Calculated properties

Task: estimate the RPBE result for Ta diffusion along the (21-31) twin boundary in hcp Ru (remark: the same calculation in r2SCAN missed its lab check; may depend on the cell's width).
Answer: activation energy in the easiest direction minus the bulk's -1.63 eV and activation energy in the easiest direction minus the bulk's, plus the segregation energy -2.17 eV

Q: What does RPBE give for boundary diffusion of Ru along the Σ5 (001) TGB in face-centered cubic Rh (remark: the same calculation in r2SCAN missed its lab check; may depend on the cell's width; not relaxed in its magnetic state)?
A: The activation energy in the easiest direction minus the bulk's is -1.86 eV and the activation energy in the easiest direction minus the bulk's, plus the segregation energy is -1.92 eV.

Task: estimate the RPBE result for intergranular silicon diffusion along the Σ3(112)[1-10] symmetrical tilt boundary in fcc iridium (remark: the same calculation in r2SCAN missed its lab check; may depend on the cell's width).
Answer: activation energy in the easiest direction minus the bulk's -0.88 eV and activation energy in the easiest direction minus the bulk's, plus the segregation energy -1.36 eV

Task: estimate the GGA-PBEsol result for O interface diffusion at the Mo(110) ∥ TiN(111) CSL interface (N termination) (14:13 heterointerface supercell, azimuthal angle 0.8°, misfit strain of 0.2% and -2.7% accommodated in TiN) (remark: the same calculation in r2SCAN missed its lab check; an idealized interface; the path in the bulk is nearly flat, and its top is unsure).
Answer: activation energy in the easiest direction minus the bulk's 1.63 eV and activation energy in the easiest direction minus the bulk's, plus the segregation energy -0.25 eV